According to CHGNet 0.3.0 (machine-learned potential), hexagonal ordered Mo0.5W0.5N2 (space group #187) ((11-20) plane strained biaxially by +2%) has a volume of 9.8 Å³/atom.